Relaxed structures from a DFT study of an O vacancy near the interface of SiO2 on the polar faces of 4H-SiC

They can include metastable forms and reference structures, such as a clean host or a free molecule. Learned potentials proposed many of the starting structures, and made any amorphous part.

A reaction's end (C91FH9O62Si120), relaxed in r2SCAN:
283
Lattice="11.0972 0 0 -0.4268 11.089 0 -0.8096 0.6209 25.9901" pbc="T T T"
C 4.05 4.636 0.505
C 4.916 1.64 0.647
C 3.165 7.628 0.626
C 7.953 1.04 0.727
C 0.962 5.303 0.721
C 6.147 6.862 0.693
C 8.26 9.03 0.684
C 10.841 0.111 0.76
C 1.876 2.383 0.755
C 10.003 3.055 0.782
C 7.025 3.89 0.769
C 9.171 6.066 0.819
C 0.172 8.289 0.795
C 5.295 9.819 0.777
C 2.308 10.559 0.751
Si 3.613 2.901 1.235
Si 2.745 5.856 1.167
Si 6.587 2.175 1.337
Si 5.729 5.129 1.288
Si 7.842 7.323 1.344
Si 4.871 8.087 1.328
Si 1.886 8.818 1.337
Si 7.024 10.322 1.266
Si 1.45 0.661 1.373
Si 0.597 3.581 1.378
Si 8.728 4.317 1.39
Si -0.235 6.586 1.431
Si 9.971 9.498 1.366
Si 4.024 11.044 1.355
Si 9.624 1.365 1.489
C 2.746 5.843 3.12
C 6.59 2.15 3.226
C 3.614 2.899 3.16
C 5.724 5.111 3.188
C 7.87 7.32 3.227
C 4.874 8.072 3.211
C 1.9 8.805 3.225
C 9.993 9.52 3.249
C 7.03 10.312 3.185
C 4.029 11.036 3.234
C 1.464 0.668 3.253
C 9.598 1.388 3.324
C 0.614 3.609 3.256
C 8.73 4.355 3.26
C -0.225 6.571 3.283
Si 5.306 3.386 3.836
Si 2.336 4.126 3.817
Si 7.434 5.594 3.848
Si 4.445 6.341 3.817
Si 1.493 7.072 3.846
Si 6.588 8.571 3.831
Si 6.167 0.429 3.853
Si 3.18 1.178 3.851
Si 0.207 1.895 3.914
Si 8.294 2.631 3.885
Si 10.441 4.843 3.886
Si 9.578 7.804 3.881
Si 3.603 9.307 3.858
Si 0.614 10.026 3.872
Si 8.723 10.75 3.891
C 6.17 0.417 5.747
C 5.314 3.38 5.737
C 2.343 4.125 5.729
C 7.442 5.595 5.739
C 4.455 6.342 5.722
C 1.494 7.073 5.742
C 6.591 8.565 5.73
C 3.184 1.173 5.754
C 0.201 1.897 5.788
C 8.297 2.63 5.765
C 10.443 4.848 5.765
C 9.585 7.806 5.763
C 3.608 9.304 5.753
C 0.622 10.029 5.766
C 8.725 10.754 5.772
Si 1.483 0.668 6.399
Si 9.58 1.395 6.382
Si 6.586 2.137 6.374
Si 3.614 2.893 6.382
Si 0.641 3.628 6.377
Si 8.729 4.359 6.368
Si 5.731 5.11 6.356
Si 2.764 5.844 6.378
Si -0.214 6.578 6.367
Si 7.866 7.326 6.357
Si 4.886 8.066 6.366
Si 1.909 8.798 6.384
Si 10.013 9.531 6.392
Si 7.017 10.278 6.39
Si 4.038 11.026 6.385
C 8.736 4.356 8.245
C 5.732 5.112 8.24
C -0.206 6.582 8.242
C 7.868 7.331 8.232
C 1.485 0.671 8.289
C 9.583 1.392 8.254
C 6.586 2.128 8.257
C 3.619 2.887 8.282
C 0.649 3.628 8.256
C 2.765 5.843 8.276
C 4.892 8.065 8.261
C 1.914 8.799 8.275
C 10.019 9.536 8.275
C 7.02 10.28 8.281
C 4.04 11.023 8.282
Si 6.998 3.859 8.837
Si 9.169 6.113 8.823
Si 7.88 0.919 8.913
Si 4.888 1.653 8.938
Si 1.916 2.402 8.924
Si 10.045 3.106 8.851
Si 4.04 4.61 8.917
Si 1.06 5.347 8.908
Si 6.17 6.832 8.885
Si 3.195 7.567 8.914
Si 0.206 8.302 8.898
Si 8.306 9.044 8.895
Si 5.314 9.785 8.918
Si 2.339 10.524 8.915
Si -0.658 11.267 8.906
C 10.06 3.094 10.713
C 6.994 3.851 10.689
C 9.174 6.115 10.671
C 7.886 0.924 10.823
C 1.917 2.41 10.831
C 4.048 4.611 10.825
C 1.064 5.342 10.817
C 6.176 6.83 10.781
C 3.203 7.569 10.821
C 0.207 8.295 10.789
C 8.312 9.04 10.784
C 5.32 9.785 10.822
C 2.339 10.527 10.806
C -0.658 11.274 10.798
C 4.888 1.653 10.869
Si 8.742 4.354 11.107
Si 1.482 0.676 11.413
Si 5.78 5.095 11.395
Si -0.245 6.559 11.395
Si 7.895 7.296 11.382
Si 1.909 8.801 11.423
Si 10.027 9.541 11.396
Si 7.039 10.272 11.425
Si 9.595 1.423 11.455
Si 6.613 2.168 11.454
Si 3.609 2.904 11.505
Si 0.614 3.623 11.459
Si 2.775 5.845 11.458
Si 4.912 8.062 11.462
Si 4.035 11.001 11.484
C 8.75 4.336 12.833
C 1.489 0.679 13.271
C 5.826 5.085 13.277
C -0.269 6.529 13.292
C 7.918 7.264 13.273
C 1.896 8.802 13.3
C 10.036 9.553 13.264
C 7.051 10.262 13.299
C 9.592 1.445 13.436
C 6.626 2.182 13.391
C 0.576 3.628 13.415
C 2.797 5.862 13.366
C 4.934 8.057 13.403
C 4.042 10.988 13.416
C 3.591 2.926 13.471
Si 7.647 5.438 13.804
Si 9.613 7.808 13.84
Si 6.217 0.412 13.937
Si 8.365 2.875 13.887
Si 10.207 4.793 13.857
Si 4.568 6.307 13.934
Si 1.432 7.076 13.897
Si 0.632 10.047 13.894
Si 8.746 10.761 13.937
Si 3.175 1.152 13.972
Si 0.233 1.877 13.994
Si 5.352 3.423 13.981
Si 6.684 8.517 13.953
Si 3.577 9.221 14.036
Si 2.256 4.203 14.055
C 8.73 4.406 15.159
H 1.261 7.155 15.34
O 9.563 7.92 15.469
O 0.676 10.225 15.542
O 5.878 11.431 15.541
O 2.957 1.036 15.604
O 5.481 3.67 15.611
O 4.804 6.198 15.568
O 7.015 8.522 15.583
O 8.755 10.48 15.568
O 0.418 1.676 15.656
O 2.003 4.504 15.675
O 3.362 8.96 15.658
Si 8.507 8.969 16.14
Si 1.519 0.568 16.225
H 8.713 4.451 16.246
Si 5.162 4.948 16.556
H 10.147 1.769 16.993
Si 2.357 5.195 17.109
O 2.384 6.812 17.1
Si 3.095 8.276 17.119
Si 5.791 11.482 17.138
O 3.848 4.721 17.47
H 4.385 11.307 17.477
O 7.039 1.729 17.579
F 4.444 2.319 17.635
O 6.241 5.263 17.718
O 8.82 8.85 17.698
O 1.623 0.459 17.831
O 9.704 1.462 17.792
O 4.56 8.168 17.798
O 6.448 10.149 17.811
O 2.11 9.157 18.053
O 1.454 4.609 18.322
Si 8.378 2.105 18.421
O 8.564 3.718 18.596
Si 5.689 8.966 18.629
O 8.982 6.396 18.713
Si 8.448 7.91 18.948
Si 1.488 10.366 18.931
O 6.829 7.921 19.09
Si 4.393 2.475 19.201
Si 5.798 5.2 19.322
O 2.832 2.612 19.531
Si 8.61 5.043 19.534
O 5.252 3.719 19.688
Si 1.755 3.787 19.698
H 4.813 6.2 19.71
O 0.093 10.053 19.677
O 8.133 1.402 19.848
O 5.036 1.168 19.871
O 4.966 9.608 19.915
O 2.556 10.708 20.117
O 0.387 3.092 20.193
O 7.158 5.312 20.189
O 9.108 8.555 20.264
Si 4.129 10.847 20.503
O 9.656 4.868 20.744
Si -0.995 9.698 20.821
O 2.333 4.753 20.886
Si 8.672 1.155 21.33
O 9.237 10.965 21.332
Si -0.6 3.638 21.361
O 9.513 2.455 21.798
O 0.998 6.752 21.786
O -0.239 9.076 22.11
O 4.519 10.885 22.07
Si 1.588 5.305 22.213
O 7.366 0.98 22.281
O 0.356 4.263 22.537
Si 0.156 7.686 22.797
Si 5.608 11.569 23.063
O 9.926 6.841 23.228
O 2.495 5.549 23.53
O 5.215 1.579 23.885
O 8.826 4.463 24.093
O 1.111 7.945 24.084
O 4.052 3.704 24.207
O 6.091 10.594 24.244
O 9.794 2.05 24.337
O 5.06 5.983 24.309
O 3.926 8.18 24.261
O 6.675 8.226 24.276
O 2.396 10.125 24.33
O 8.664 10.411 24.322
O -0.017 11.212 24.337
O 2.596 1.585 24.364
Si 9.572 5.885 24.475
Si 3.652 5.184 24.61
Si 4.042 2.216 24.76
Si 5.31 7.506 24.816
Si 2.437 8.57 24.771
Si 7.283 9.673 24.816
Si 1.486 11.314 24.899
Si 9.621 11.63 24.889
Si 8.801 3.127 25.045
O 7.459 2.126 25.317
O -0.107 5.669 25.281
O 8.525 6.755 25.362
H 0.987 3.016 25.649
H 6.251 4.502 25.664
H -0.654 8.861 25.69
H 4.456 10.451 25.674

A reaction's end (C91FH9O62Si120), relaxed in r2SCAN:
283
Lattice="11.0972 0 0 -0.4268 11.089 0 -0.8096 0.6209 25.9901" pbc="T T T"
C 4.063 4.636 0.503
C 4.934 1.636 0.644
C 3.171 7.625 0.619
C 7.961 1.042 0.733
C 0.973 5.301 0.722
C 6.158 6.865 0.697
C 8.275 9.032 0.692
C 2.319 10.561 0.75
C 10.852 0.114 0.756
C 1.887 2.383 0.753
C 10.014 3.052 0.78
C 7.033 3.891 0.773
C 9.186 6.069 0.801
C 0.183 8.291 0.795
C 5.304 9.818 0.774
Si 3.627 2.9 1.228
Si 2.755 5.854 1.164
Si 6.596 2.177 1.344
Si 5.739 5.132 1.29
Si 7.855 7.324 1.341
Si 4.877 8.087 1.325
Si 1.896 8.819 1.334
Si 7.033 10.323 1.264
Si 1.46 0.662 1.371
Si 0.606 3.58 1.378
Si 8.739 4.32 1.381
Si -0.224 6.586 1.426
Si 9.982 9.502 1.368
Si 4.034 11.044 1.355
Si 9.634 1.366 1.489
C 2.749 5.845 3.122
C 6.592 2.154 3.232
C 3.618 2.9 3.159
C 5.727 5.114 3.192
C 7.875 7.321 3.227
C 4.876 8.075 3.211
C 1.903 8.807 3.225
C 7.032 10.314 3.186
C 4.033 11.038 3.236
C 1.467 0.671 3.254
C 9.6 1.39 3.326
C 0.617 3.611 3.258
C 8.734 4.359 3.256
C -0.223 6.574 3.282
C 9.998 9.524 3.252
Si 5.307 3.389 3.839
Si 2.338 4.128 3.817
Si 7.436 5.597 3.849
Si 4.446 6.343 3.818
Si 1.495 7.074 3.845
Si 6.59 8.573 3.83
Si 6.168 0.432 3.856
Si 3.182 1.181 3.851
Si 0.208 1.897 3.916
Si 8.296 2.635 3.885
Si 10.443 4.846 3.886
Si 9.58 7.807 3.882
Si 3.604 9.309 3.859
Si 0.616 10.029 3.874
Si 8.724 10.754 3.893
C 5.308 3.384 5.742
C 2.339 4.128 5.732
C 7.438 5.599 5.744
C 4.449 6.347 5.726
C 1.489 7.077 5.744
C 6.586 8.569 5.732
C 6.165 0.421 5.751
C 3.179 1.176 5.757
C 0.196 1.901 5.793
C 8.292 2.636 5.768
C 10.438 4.853 5.768
C 9.58 7.811 5.766
C 3.602 9.308 5.756
C 0.616 10.033 5.771
C 8.72 10.759 5.776
Si 1.476 0.673 6.402
Si 9.573 1.4 6.386
Si 6.581 2.142 6.377
Si 3.608 2.896 6.385
Si 0.635 3.632 6.381
Si 8.723 4.365 6.373
Si 5.725 5.114 6.36
Si 2.758 5.848 6.38
Si -0.221 6.582 6.37
Si 7.86 7.332 6.361
Si 4.879 8.071 6.368
Si 1.902 8.802 6.386
Si 10.004 9.536 6.397
Si 7.01 10.283 6.393
Si 4.032 11.031 6.388
C 5.72 5.117 8.246
C -0.22 6.587 8.248
C 7.855 7.34 8.239
C 1.471 0.677 8.295
C 9.569 1.399 8.262
C 6.574 2.133 8.264
C 3.606 2.891 8.289
C 0.638 3.634 8.263
C 8.724 4.363 8.253
C 2.752 5.847 8.281
C 4.879 8.072 8.265
C 1.899 8.803 8.279
C 10.002 9.542 8.284
C 7.007 10.289 8.287
C 4.027 11.029 8.288
Si 6.985 3.863 8.845
Si 9.154 6.121 8.831
Si 7.865 0.926 8.924
Si 4.876 1.659 8.945
Si 1.903 2.408 8.93
Si 10.033 3.114 8.858
Si 4.026 4.614 8.921
Si 1.046 5.353 8.915
Si 6.156 6.838 8.888
Si 3.18 7.572 8.916
Si 0.189 8.308 8.902
Si 8.285 9.055 8.908
Si 5.303 9.793 8.921
Si 2.324 10.529 8.917
Si -0.674 11.273 8.911
C 10.045 3.104 10.723
C 6.975 3.854 10.698
C 9.149 6.127 10.681
C 7.866 0.934 10.842
C 1.899 2.416 10.845
C 4.027 4.614 10.832
C 1.042 5.351 10.828
C 6.154 6.839 10.784
C 3.182 7.575 10.823
C 0.18 8.303 10.794
C 8.277 9.058 10.807
C 5.302 9.795 10.825
C 2.318 10.531 10.808
C -0.682 11.281 10.804
C 4.872 1.658 10.88
Si 8.722 4.362 11.114
Si 1.458 0.677 11.41
Si 5.761 5.101 11.393
Si -0.271 6.569 11.404
Si 7.867 7.308 11.395
Si 1.885 8.804 11.421
Si 9.995 9.549 11.4
Si 9.576 1.435 11.466
Si 6.594 2.174 11.479
Si 3.594 2.907 11.515
Si 0.597 3.633 11.473
Si 2.755 5.851 11.464
Si 4.891 8.074 11.46
Si 7.002 10.296 11.466
Si 4.017 11.002 11.482
C 8.728 4.344 12.839
C 1.453 0.672 13.274
C 5.802 5.095 13.267
C -0.301 6.541 13.303
C 7.882 7.282 13.291
C 1.862 8.8 13.298
C 9.989 9.562 13.267
C 9.572 1.461 13.449
C 6.603 2.192 13.428
C 0.562 3.639 13.441
C 2.778 5.867 13.372
C 4.906 8.077 13.39
C 6.993 10.303 13.368
C 4.008 10.979 13.404
C 3.574 2.916 13.503
Si 7.623 5.45 13.806
Si 3.143 1.124 13.924
Si 8.343 2.892 13.909
Si 10.181 4.805 13.869
Si 4.554 6.329 13.913
Si 1.405 7.075 13.904
Si 9.576 7.819 13.857
Si 0.586 10.03 13.879
Si 6.133 0.451 14.042
Si 0.212 1.884 13.999
Si 5.343 3.447 14.003
Si 6.644 8.539 13.977
Si 3.54 9.216 14.041
Si 8.71 10.785 13.953
Si 2.252 4.209 14.08
C 8.706 4.428 15.164
H 1.238 7.147 15.346
O 4.851 6.286 15.531
O 9.517 7.947 15.488
O 0.596 10.165 15.537
O 2.917 0.885 15.581
O 5.516 3.748 15.621
O 6.968 8.569 15.61
O 8.726 10.518 15.583
O 5.899 0.509 15.661
O 0.432 1.655 15.662
O 2.075 4.491 15.703
O 3.31 8.937 15.66
Si 8.466 9.006 16.149
Si 1.436 0.477 16.237
H 8.681 4.473 16.248
H 3.452 1.794 16.393
Si 5.256 5.072 16.535
F 3.647 2.558 17.012
Si 2.44 5.169 17.148
O 2.306 6.787 17.108
Si 3.055 8.231 17.122
H 10.452 1.789 17.154
Si 6.122 0.759 17.273
O 7.474 1.681 17.298
O 3.982 4.899 17.497
O 6.4 5.38 17.63
O 8.736 8.937 17.714
O 4.515 8.089 17.791
O 1.217 11.507 17.827
O 5.994 10.339 17.875
O 10.035 1.453 17.957
O 2.116 9.145 18.074
Si 8.62 2.102 18.357
O 8.794 3.727 18.409
O 1.628 4.479 18.361
O 8.976 6.447 18.691
Si 5.545 8.984 18.654
Si 4.72 2.05 18.852
Si 8.389 7.942 18.94
Si 1.489 10.338 18.966
O 5.671 3.341 19.063
O 6.776 8.012 19.056
Si 5.994 4.919 19.185
O 3.219 2.533 19.394
Si 8.79 5 19.42
Si 2.064 3.607 19.685
O 0.072 10.017 19.656
O 8.183 1.458 19.776
H 4.937 5.713 19.8
O 4.798 9.417 20.012
O 5.139 1.028 20.066
O 7.325 5.065 20.107
O 0.702 2.888 20.221
O 2.528 10.705 20.168
O 9.064 8.547 20.266
O 9.941 4.775 20.524
Si 4.106 10.74 20.617
Si 10.091 9.664 20.812
O 2.527 4.63 20.895
Si -0.394 3.532 21.242
Si 8.702 1.164 21.27
O 9.234 10.943 21.306
O 9.622 2.433 21.698
O 1.086 6.683 21.735
O -0.217 9.002 22.063
O 7.386 0.982 22.222
Si 1.703 5.235 22.157
O 4.548 10.74 22.175
O 0.468 4.196 22.467
Si 0.219 7.613 22.739
Si 5.649 11.556 23.052
O 9.989 6.769 23.182
O 2.545 5.525 23.512
O 5.24 1.582 23.842
O 1.153 7.905 24.037
O 8.832 4.461 24.098
O 4.113 3.704 24.226
O 9.766 2.036 24.311
O 5.092 5.99 24.316
O 3.944 8.185 24.265
O 6.685 8.245 24.28
O 2.387 10.112 24.326
O 8.716 10.377 24.33
O 6.167 10.651 24.276
O 0.004 11.244 24.326
O 2.633 1.581 24.362
Si 9.601 5.873 24.462
Si 3.687 5.181 24.607
Si 4.083 2.207 24.749
Si 5.327 7.515 24.818
Si 2.445 8.557 24.757
Si 7.319 9.676 24.826
Si 1.504 11.319 24.896
Si 9.636 11.63 24.881
Si 8.8 3.124 25.041
O 7.449 2.141 25.325
O -0.086 5.657 25.283
O 8.567 6.772 25.343
H 0.996 3.017 25.648
H 6.253 4.499 25.669
H -0.647 8.864 25.69
H 4.464 10.451 25.671

A reaction's end (C91FH9O62Si120), relaxed in r2SCAN:
283
Lattice="11.0972 0 0 -0.4268 11.089 0 -0.8096 0.6209 25.9901" pbc="T T T"
C 4.061 4.637 0.502
C 4.932 1.635 0.645
C 3.168 7.625 0.62
C 7.959 1.043 0.734
C 0.972 5.301 0.723
C 6.156 6.866 0.698
C 8.273 9.032 0.694
C 10.85 0.114 0.757
C 1.885 2.384 0.754
C 10.012 3.052 0.78
C 7.031 3.892 0.775
C 9.184 6.069 0.801
C 0.181 8.291 0.796
C 5.302 9.818 0.775
C 2.317 10.561 0.75
Si 3.625 2.9 1.229
Si 2.753 5.854 1.165
Si 6.594 2.177 1.346
Si 5.737 5.132 1.291
Si 7.853 7.324 1.343
Si 4.874 8.087 1.326
Si 1.894 8.82 1.335
Si 7.031 10.324 1.265
Si 1.458 0.663 1.372
Si 0.604 3.58 1.379
Si 8.736 4.32 1.382
Si -0.227 6.587 1.427
Si 9.981 9.502 1.37
Si 4.031 11.044 1.356
Si 9.631 1.367 1.49
C 2.746 5.846 3.123
C 6.59 2.155 3.234
C 3.615 2.901 3.16
C 5.724 5.115 3.193
C 7.872 7.322 3.228
C 4.873 8.075 3.212
C 1.9 8.808 3.226
C 7.029 10.315 3.188
C 4.03 11.039 3.237
C 1.464 0.671 3.255
C 9.597 1.391 3.327
C 0.614 3.611 3.259
C 8.731 4.36 3.257
C -0.226 6.575 3.283
C 9.995 9.524 3.254
Si 5.304 3.39 3.84
Si 2.335 4.129 3.818
Si 4.443 6.344 3.82
Si 1.492 7.075 3.847
Si 6.587 8.574 3.832
Si 6.166 0.432 3.857
Si 3.179 1.182 3.852
Si 0.205 1.898 3.917
Si 8.293 2.636 3.887
Si 10.44 4.847 3.888
Si 7.434 5.598 3.851
Si 9.577 7.807 3.883
Si 3.601 9.31 3.861
Si 0.614 10.03 3.875
Si 8.721 10.754 3.894
C 5.304 3.385 5.744
C 2.335 4.13 5.734
C 7.434 5.601 5.746
C 4.446 6.348 5.727
C 1.485 7.078 5.746
C 6.582 8.571 5.734
C 6.162 0.423 5.753
C 3.175 1.178 5.758
C 0.192 1.902 5.794
C 8.289 2.637 5.77
C 10.435 4.854 5.769
C 9.577 7.812 5.768
C 3.599 9.309 5.757
C 0.613 10.034 5.772
C 8.716 10.761 5.777
Si 1.472 0.674 6.404
Si 9.569 1.401 6.389
Si 6.577 2.143 6.379
Si 3.604 2.897 6.387
Si 0.631 3.634 6.383
Si 8.719 4.366 6.375
Si 5.721 5.115 6.362
Si 2.754 5.849 6.382
Si -0.225 6.583 6.372
Si 7.856 7.333 6.363
Si 4.876 8.072 6.37
Si 1.898 8.803 6.388
Si 10.001 9.537 6.399
Si 7.007 10.284 6.395
Si 4.028 11.032 6.389
C 5.715 5.118 8.249
C 7.85 7.341 8.242
C 1.467 0.678 8.296
C 9.564 1.401 8.264
C 6.57 2.135 8.266
C 3.602 2.893 8.29
C 0.633 3.636 8.264
C 8.72 4.365 8.256
C 2.748 5.849 8.283
C -0.224 6.589 8.251
C 4.875 8.073 8.266
C 1.894 8.805 8.28
C 9.998 9.543 8.285
C 7.004 10.291 8.288
C 4.023 11.03 8.288
Si 6.981 3.865 8.847
Si 9.149 6.123 8.834
Si 7.861 0.928 8.927
Si 4.872 1.661 8.946
Si 1.897 2.409 8.931
Si 10.029 3.116 8.862
Si 4.021 4.615 8.924
Si 1.041 5.355 8.917
Si 6.152 6.839 8.891
Si 3.175 7.575 8.918
Si 0.185 8.31 8.905
Si 8.281 9.057 8.911
Si 5.3 9.795 8.921
Si 2.32 10.531 8.918
Si -0.679 11.274 8.912
C 10.039 3.107 10.728
C 6.97 3.856 10.702
C 9.145 6.129 10.684
C 7.861 0.938 10.847
C 1.891 2.417 10.843
C 4.022 4.615 10.836
C 1.038 5.354 10.831
C 6.148 6.838 10.789
C 3.176 7.579 10.825
C 0.175 8.307 10.797
C 8.272 9.059 10.809
C 5.299 9.798 10.821
C 2.314 10.534 10.807
C -0.689 11.283 10.804
C 4.867 1.661 10.88
Si 8.718 4.364 11.119
Si 1.45 0.679 11.412
Si 5.755 5.101 11.396
Si -0.275 6.573 11.407
Si 7.862 7.311 11.397
Si 1.879 8.811 11.427
Si 9.991 9.552 11.405
Si 9.573 1.437 11.472
Si 6.587 2.176 11.48
Si 3.583 2.904 11.514
Si 0.593 3.635 11.477
Si 2.751 5.855 11.465
Si 4.886 8.079 11.458
Si 6.997 10.297 11.467
Si 4.014 11.003 11.481
C 8.721 4.347 12.845
C 1.444 0.674 13.264
C 5.796 5.095 13.282
C -0.306 6.545 13.307
C 7.876 7.284 13.294
C 1.854 8.808 13.304
C 9.983 9.566 13.272
C 6.594 2.198 13.438
C 0.557 3.644 13.445
C 2.775 5.872 13.375
C 4.902 8.085 13.386
C 6.989 10.307 13.369
C 4.012 10.979 13.392
C 9.57 1.466 13.459
C 3.56 2.912 13.495
Si 7.621 5.455 13.811
Si 3.136 1.106 13.946
Si 8.34 2.893 13.914
Si 10.177 4.809 13.872
Si 4.548 6.342 13.904
Si 1.4 7.083 13.906
Si 9.571 7.824 13.86
Si 0.577 10.042 13.899
Si 6.125 0.45 14.042
Si 0.22 1.884 14.012
Si 5.314 3.444 13.977
Si 6.639 8.544 13.978
Si 3.535 9.226 14.041
Si 8.706 10.789 13.958
Si 2.246 4.211 14.078
C 8.697 4.43 15.171
H 1.232 7.147 15.349
O 2.944 0.797 15.541
O 4.878 6.318 15.523
O 9.509 7.948 15.49
O 6.961 8.57 15.611
O 0.563 10.182 15.552
O 8.712 10.522 15.587
O 5.908 0.516 15.663
O 0.469 1.672 15.667
O 5.359 3.729 15.651
O 2.092 4.503 15.705
O 3.314 8.926 15.658
Si 1.504 0.493 16.229
Si 8.461 9.01 16.15
H 8.679 4.475 16.255
H 4.315 2.9 16.369
Si 5.244 5.133 16.55
F 3.637 2.573 16.979
H 10.455 1.734 17.133
O 2.285 6.802 17.114
Si 3.048 8.242 17.124
Si 2.423 5.188 17.152
Si 6.113 0.753 17.276
O 7.456 1.69 17.308
O 3.976 4.95 17.511
O 6.412 5.366 17.626
O 8.727 8.938 17.716
O 1.655 0.43 17.832
O 4.51 8.08 17.792
O 10.024 1.433 17.945
O 5.982 10.336 17.879
O 2.123 9.155 18.084
Si 8.623 2.096 18.353
O 8.802 3.722 18.408
O 1.626 4.477 18.361
O 8.975 6.444 18.69
Si 5.539 8.977 18.656
Si 4.727 2.037 18.881
Si 8.388 7.941 18.94
Si 1.489 10.355 18.964
O 5.661 3.343 19.076
O 6.773 8.006 19.056
Si 6.004 4.915 19.194
O 3.212 2.519 19.367
Si 8.802 4.995 19.418
Si 2.063 3.596 19.678
O 0.075 10.021 19.657
O 8.186 1.457 19.775
H 4.954 5.725 19.796
O 4.793 9.412 20.015
O 5.142 1.024 20.095
O 7.337 5.057 20.109
O 0.702 2.877 20.216
O 2.526 10.708 20.178
O 9.066 8.545 20.264
O 9.952 4.771 20.521
Si 4.101 10.729 20.63
Si -1.002 9.662 20.81
O 2.531 4.615 20.89
Si -0.391 3.523 21.241
Si 8.702 1.158 21.27
O 9.234 10.938 21.307
O 9.622 2.429 21.697
O 1.088 6.672 21.732
O -0.214 8.995 22.06
O 7.385 0.975 22.22
Si 1.707 5.225 22.153
O 4.551 10.721 22.187
O 0.474 4.185 22.464
Si 0.222 7.605 22.735
Si 5.649 11.551 23.055
O 9.991 6.763 23.18
O 2.551 5.517 23.506
O 5.236 1.579 23.837
O 1.157 7.898 24.033
O 8.831 4.46 24.098
O 4.12 3.703 24.229
O 9.761 2.034 24.311
O 5.092 5.992 24.316
O 3.943 8.186 24.266
O 6.684 8.247 24.281
O 2.382 10.111 24.326
O 8.717 10.375 24.331
O 6.17 10.654 24.283
O 0.002 11.247 24.326
O 2.633 1.581 24.362
Si 9.6 5.872 24.463
Si 3.689 5.179 24.608
Si 4.083 2.205 24.75
Si 5.326 7.516 24.82
Si 2.443 8.556 24.757
Si 7.319 9.675 24.829
Si 1.502 11.32 24.896
Si 9.635 11.63 24.882
Si 8.797 3.123 25.042
O 7.445 2.143 25.326
O -0.087 5.658 25.284
O 8.566 6.772 25.343
H 0.993 3.017 25.649
H 6.251 4.499 25.67
H -0.649 8.865 25.691
H 4.461 10.451 25.672
